DFT results

Formula & Case & Theory & Remark & Result \\
\hline
Ta substituting for one Si atom at a depth of 3.0 Å in Si-terminated NiSi2(111) & - & BEEF-vdW on rescaled rev-vdW-DF2 geometries & the same calculation in rev-vdW-DF2 missed its lab check on pure metals & E_f(Ta_Si) with respect to solid Ta and Si 0.57 eV; segregation energy ΔE_seg referenced to a like site 4.6 Å beneath the surface (negative values favour this site) -0.24 eV \\
W substituting for one Mo atom in the first layer of the Mo(100) surface & - & r²SCAN+rVV10 on rescaled rev-vdW-DF2 geometries & the same calculation in rev-vdW-DF2 missed its lab check on pure metals; a whole plane shifted sideways, so it may depend on the slab's size & E_f(W_Mo) with respect to solid W and Mo 0.44 eV; segregation energy ΔE_seg referenced to a like site 4.6 Å beneath the surface (negative values favour this site) 0.41 eV \\
As in place of one Ti atom in the top plane of the Si/Ti-terminated C54-TiSi2(131) surface & axes a < b < c & rev-vdW-DF2 & this method missed its lab check on pure metals; metastable, as the impurity lies lower away from the site & energy change on replacing one titanium atom with arsenic drawn from gaseous AsH3 less 3/2 H2, the removed atom going to solid titanium 0.30 eV; segregation energy ΔE_seg referenced to a like site 4.6 Å beneath the surface (negative values favour this site) -2.79 eV \\
Pt_Rh in RhSi(011) (structure type MnP, Si termination, depth 3.3 Å) & axes b < a < c & r²SCAN+rVV10 on rescaled rev-vdW-DF2 geometries & the same calculation in rev-vdW-DF2 missed its lab check on pure metals & E_f(Pt_Rh) with respect to solid Pt and Rh 0.11 eV \\
Mn-doped Ir(100) (one substitutional dopant, site 1.8 Å below the surface) & - & rev-vdW-DF2 & this method missed its lab check on pure metals; the real surface reconstructs, unlike this one & substitutional formation energy referenced to a free Mn atom and solid Ir -4.62 eV; segregation energy ΔE_seg referenced to a like site 3.8 Å beneath the surface (negative values favour this site) -0.24 eV \\
Ru in place of one Si atom 4.5 Å below the Si-terminated hexagonal MoSi2(10-11) surface & - & rev-vdW-DF2 & this method missed its lab check on pure metals & E_f(Ru_Si) with respect to solid Ru and Si 2.10 eV \\
Si-terminated IrSi(011) slab with one S atom substituted for Si in its uppermost atomic plane & axes b < a < c & r²SCAN+rVV10 on rescaled rev-vdW-DF2 geometries & the same calculation in rev-vdW-DF2 missed its lab check on pure metals & S-for-Si substitutional energy with μ(S) = E(H2S, gas) − E(H2, gas) and μ(Si) = E(solid Si) per atom 0.10 eV \\
Ag in place of one Ru atom in the top plane of the Ru(10-10) surface & - & RPBE on rescaled rev-vdW-DF2 geometries & the same calculation in rev-vdW-DF2 missed its lab check on pure metals & E_f(Ag_Ru) with respect to solid Ag and Ru 0.07 eV; segregation energy ΔE_seg referenced to a like site 4.6 Å beneath the surface (negative values favour this site) -1.72 eV \\
Al/Ru-terminated (110) face of RuAl with one chlorine atom substituted at a top-layer aluminum site & Cl relaxes off the site & RPBE on rescaled rev-vdW-DF2 geometries & the same calculation in rev-vdW-DF2 missed its lab check on pure metals & Cl-for-Al substitutional energy with μ(Cl) = E(HCl, gas) − ½E(H2, gas) and μ(Al) = E(solid Al) per atom 1.78 eV; segregation energy ΔE_seg referenced to a like site 4.2 Å beneath the surface (negative values favour this site) -3.64 eV \\
O in place of one Si atom in the top plane of the Ni/Si-terminated NiSi(111) surface & axes b < a < c, O relaxes off the site & rev-vdW-DF2 & this method missed its lab check on pure metals & O-for-Si substitutional energy with μ(O) = E(H2O, gas) − E(H2, gas) and μ(Si) = E(solid Si) per atom 0.42 eV \\
Cl substituting for one Si atom at a depth of 6.1 Å in Si-terminated CoSi2(111) & - & BEEF-vdW on rescaled rev-vdW-DF2 geometries & the same calculation in rev-vdW-DF2 missed its lab check on pure metals; the thin clean slab is slightly more stable with its upper planes slid & Cl-for-Si substitutional energy with μ(Cl) = E(HCl, gas) − ½E(H2, gas) and μ(Si) = E(solid Si) per atom 3.33 eV \\
W-doped Cu(100) (one substitutional dopant, site 1.8 Å below the surface) & - & rev-vdW-DF2 & this method missed its lab check on pure metals & E_f(W_Cu) with respect to solid W and Cu 2.03 eV; segregation energy ΔE_seg referenced to a like site 5.4 Å beneath the surface (negative values favour this site) 0.01 eV \\
Ru in place of one Ni atom 4.2 Å below the Al/Ni-terminated NiAl(110) surface & - & rev-vdW-DF2 & this method missed its lab check on pure metals & substitution energy of Ru for Ni relative to solid Ru and ferromagnetic bulk Ni 0.02 eV \\
Zn in place of one Nb atom 4.6 Å below the Nb(110) surface & - & r²SCAN+rVV10 on rescaled rev-vdW-DF2 geometries & the same calculation in rev-vdW-DF2 missed its lab check on pure metals & E_f(Zn_Nb) with respect to solid Zn and Nb -0.05 eV \\
O_Si defect at a site 4.2 Å beneath the Ru/Si-terminated (110) surface of CsCl-structured RuSi & O relaxes off the site & rev-vdW-DF2 & this method missed its lab check on pure metals & O-for-Si substitutional energy with μ(O) = E(H2O, gas) − E(H2, gas) and μ(Si) = E(solid Si) per atom 3.45 eV \\
Al substituting for one Si atom at a depth of 5.3 Å in Si-terminated ZrSi2(021) & axes c < a < b & rev-vdW-DF2 & this method missed its lab check on pure metals & E_f(Al_Si) with respect to solid Al and Si 0.30 eV \\